In the lab, GaSe (phase not stated) shows a refractive index of 2.6 (mid-infrared). Within rev-vdW-DF2, β-GaSe (space group P6_3/mmc, No. 194) is found to have a photon energy at which the absorption coefficient reaches 10 μm⁻¹ of 2.641 eV, a reflectivity R(λ = 589 nm) of 30.43 %, a refractive index at 589 nm of 3.452, an extinction coefficient at 589 nm of 0.169, a refractive index at 193 nm of 2.103 and an extinction coefficient at 193 nm of 2.533. Within WC, Sr2TeSe2 (space group I4/mmm, No. 139) (external pressure of 1 GPa) is found to have a computed Eg^dir of 1.377 eV. intermetallic Ta4V2FeCo (space group P4/mmm, No. 123) was studied in PBEsol, where its formation energy per atom equals -0.13 eV atom⁻¹. Within EAM (force field), intermetallic FeAgCu2 (space group I-4m2, No. 119) is found to have a polycrystalline shear modulus in the Voigt-Reuss-Hill approximation of 23.47 GPa, a Young's modulus E in the Hill approximation of 65.69 GPa, an elastic constant C11 of 119.9 GPa, an elastic constant C12 of 107.5 GPa, an elastic constant C13 of 100.1 GPa and an elastic constant C33 of 123.0 GPa. Within MACE-MPA-0 (machine-learned potential), the lithium sulfide LiS (space group P6_3/mmc, No. 194) is found to have a volume of 16.4 Å³ per atom. Experiment gives unstrained Cu2CdSiS4 (orthorhombic, Pmn21) a band gap of 2.45 eV. wurtzite-stannite Cu2CdSiS4 (-0.75% (010) biaxial strain) was studied in PBEsol0, where its computed Eg^dir equals 3.031 eV. Within MACE-MPA-0 (machine-learned potential), ReMoPBi3 (space group Cm) is found to have a polycrystalline shear modulus in the Voigt-Reuss-Hill approximation of 27.14 GPa, a Young's modulus E in the Hill approximation of 70.75 GPa, a Poisson's ratio (Voigt–Reuss–Hill average) of 0.303, an isotropic aggregate VP of 2.825 km s⁻¹, an aggregate shear-wave velocity VS of 1.501 km s⁻¹ and a Debye temperature from elastic constants of 179.3 K. Within PET-OMat-S (machine-learned potential), LaFe2BiO6 (space group R-3) (remark: not the ground state) is found to have a minimum optical phonon frequency ω_min at the Γ point (imaginary modes negative) of 56.81 cm^-1. Within PET-OMat-S (machine-learned potential), the strontium ruthenium platinum silicide Sr2RuPt3Si4 (space group P-4m2, No. 115) is found to have a volume of 18.3 Å³ per atom. Within PBE0, HgZnSSe (space group R3m, No. 160) (+3% (0001) biaxial strain) is found to have a computed Eg^dir of 1.477 eV. Ca2BiNbO6 (space group C2/m) (-3% uniaxial strain along [010]) was studied in r2SCAN, where its hole effective mass (harmonic mean over directions) equals 0.541 m_0, its strain energy equals 6.622 meV/atom and its applied uniaxial stress (σ > 0 for tension) equals -4.820 GPa. Within LDA, Ga2TeSe4 (space group I4/m, No. 87) is found to have a hole effective mass (harmonic mean over directions) of 0.973 m_0.